We ran r2SCAN+rVV10 on dicobalt hexacarbonyl tert-butylacetylene adsorbed on bare InP(110) (coverage 0.68 per nm², intact) and found that its shortest bond from adsorbate O to surface In is 2.69 Å and its largest change in Co-C bond length on adsorption is -0.014 Å.

When the etch step Br2(g) → Br (on 1 O) + Br (on 1 Sn) (Br2 breaking its Br-Br bond) on bare rutile SnO2(110) slab (1.29 nm² surface cell) is calculated with RPBE//r2SCAN+rVV10 (remark: not checked against measurements; may be too low, as electrons may enter the slab's coarsely sampled conduction band; sensitive to the slab's thickness), the activation barrier (from the adsorbed state) is 0.59 eV, the transition-state energy (relative to the separated reactants) is 0.40 eV and the reverse barrier is 0.45 eV.

When monoclinic (P21/c) ZrO2 with La on 12.5% of the cation sites and Mo on 6.25% of the cation sites (stress-free, one quasi-random Zr26La4Mo2O64 cell) is calculated with r2SCAN+rVV10 (remark: the monoclinic phase is strongly distorted), the mean static permittivity (at fixed strain) is 31.9, the lowest principal static permittivity (at fixed strain) is 20.1, the middle principal static permittivity (at fixed strain) is 32.5 and the highest principal static permittivity (at fixed strain) is 43.3.

When a Sb-for-N substitution in wurtzite AlN (charge +1, spin 1/2, about C3v symmetry, nucleus: Al with 4 N at 1.87 to 2.12 Å, 1 Sb at 2.55 Å and 3 Al at 2.61 Å, 2.55 Å from the atom with the most spin) is calculated with HSE (remark: the isotropic part lacks core polarization), the principal ²⁷Al hyperfine value (smallest in size) is -10.4 MHz, the principal ²⁷Al hyperfine value (middle in size) is -36.6 MHz and the principal ²⁷Al hyperfine value (largest in size) is -36.6 MHz.

We ran r2SCAN with semicore states on an O atom (bonded to 4 In at 2.12 to 2.29 Å) in amorphous indium gallium zinc oxide with an atomic ratio of In:Ga:Zn = 4:1:1 (quenched, defect-free, sample ID 5) (remark: such values missed their lab check; a learned potential made the glass) and found that its quadrupole coupling C_Q of ¹⁷O is -1.32 MHz.

We ran TASK on a vacant O site near the interface of the HfO2/SiO2 stack on the (001) face of Si (a-HfO2, 0.1 Å from interface 3 = 2nd SiO2/HfO2 interface, 2×Hf, 1×Si bonded) (remark: one site in one model; a lower structure may be missing; the same calculation in HSE06 missed its lab check) and found that its effective correlation energy U (charge +1) is -2.12 eV.

We ran LDA on SrTiO3 (perovskite, 8 f.u. cell, 1 Na in place of Sr, 1 Ta in place of Ti) (one SQS cell, no residual stress, Cm, pseudocubic axes a ≤ b ≤ c, single domain, 0 K, strain held fixed) (remark: the same calculation in r2SCAN+rVV10 missed its lab check; seems to include a switch that may be irreversible; the cell is polar, so this may be a frozen ferroelectric's response; its symmetry isn't settled; omits the quantum motion that keeps real SrTiO3 non-polar) and found that its permittivity between fields of ±1 MV/cm (along c) is 204, its polarization induced by 1 MV/cm (along c, in the stiffer sense) is 10.02 μC/cm², its energy density stored at 1 MV/cm (along c, in the stiffer sense) is 4.33 J/cm³, its polarization induced by 1 MV/cm (along c, in the softer sense) is 26.00 μC/cm² and its energy density stored at 1 MV/cm (along c, in the softer sense) is 8.13 J/cm³.

When the reaction AlH3(N(CH3)3)* → AlH3* + N(CH3)3* on Al/Ni-terminated NiAl(110) precovered with 0.6 iPr-amd per nm² (1.64 nm² cell, iPr-amd: N,N'-diisopropylacetamidinate) is calculated with r2SCAN+rVV10//rev-vdW-DF2 (remark: the same calculation in rev-vdW-DF2 missed its lab check on clean surfaces' barriers; only an estimate, as no saddle converged), the activation barrier from the adsorbed reactant is 0.80 eV and the energy of the transition state relative to the gas-phase reactant is -1.46 eV.

We ran optB88-vdW//rev-vdW-DF2 on the dissociation of adsorbed CFO into adsorbed CO and F on Rh(100) (remark: the same calculation in rev-vdW-DF2 missed its lab check; the saddle is mainly another motion than the bond's breaking) and found that its activation barrier from the adsorbed reactant is 0.45 eV.

When the second intermediate in the aqueous cleavage of the Si-N bond of Si(NHSiH3)2(OH)-NHSiH3 (a cluster model of silicon nitride) by HO2⁻ (keeping its O-O bond) (3 further explicit waters, etchant at 1 mol/L, associative path; at this point: adduct) is calculated with ωB97M-V/SMD//B3LYP-D4, the Si-N Wiberg bond order (bond to the leaving group) is 0.75, the intrinsic atomic orbital charge on the central Si is 1.74 e and the intrinsic atomic orbital charge on the leaving N is -1.18 e.

We ran HSE on a Si–Si defect pair (Si_Hf–Si_Hf) in m-HfO2 (net spin moment: 0 μB for charge -2, 1 μB for charge -3, metastable defect configuration for charge -2) (remark: a lower electronic state was found; one charge is never the lowest (negative U); the pair isn't bound at some charges; one vibration describes it poorly; from an extrapolated curve; such values missed their lab check) and found that its Huang Rhys factor (charge -3, from the geometry of charge -2) is 63.

We ran ωB97M-V//ωB97X-D3(BJ) on the gas-phase reaction Hf(MeCp)2(CH3)2 + cyclo[NHSiH2NHSiH2] → Hf(NHSiH2NHSiH2CH3)(MeCp)2(CH3) (second reactant: a molecular model of a silazane ring of two Si; surface modeled: silicon nitride) and found that its Eckart tunneling factor at the highest transition state (100 °C) is 1, its Eckart tunneling factor at the highest transition state (200 °C) is 1, its Eckart tunneling factor at the highest transition state (300 °C) is 1 and its Eckart tunneling factor at the highest transition state (400 °C) is 1.

We ran HSE on a Ca-for-Ba substitution in rhombohedral BaTiO3 (using elemental reference phases for the atomic chemical potentials) (remark: not checked against measurements) and found that its formation energy with Fermi level in mid gap is 0.28 eV, its most stable charge with Fermi level in mid gap is 0.00 e, its formation energy with Fermi level at valence band top (charge +2) is -1.37 eV and its formation energy with Fermi level at valence band top (charge 0) is 0.28 eV.

We ran r2SCAN+rVV10 on the reaction Cl* → Cl(g) (desorption of a radical) at a surface As atom on otherwise clean AlAs(001)-c(4×4)β (a neighbouring As bears nothing, the dimer is the middle one of its block, 1.28 nm² cell) (remark: not checked against measurements; includes a rearrangement of the surface; the surface rearranged as it relaxed) and found that its desorption energy is 1.93 eV.

We ran ωB97X-D3(BJ) on the gas-phase ligand-exchange reaction InF3 + SiCl4 → InClF2 + SiCl3F and found that its reaction entropy at 298 K and 1 bar is 18.4 J/(mol K) and its zero-point contribution to the reaction enthalpy is 1.7 kJ/mol.

We ran rev-vdW-DF2 on the band of the Si-O stretch of OH bonded to Ru and Si (one mode per cell) at the reacting site after the step O-Ru(C5H5)(CO)2* + H2O → O-Ru(OH)(CO)2* + CpH (earlier: RuCpEt(CO)2 binds at O-H and loses Et as C2H6) on hydroxylated α-cristobalite SiO2(101) (single silanols, 4.9 OH/nm²) (cell area 1.6 nm²) (remark: not checked against measurements; the product may have lower forms) and found that its infrared intensity (per cell, field normal to the surface) is 35 km/mol.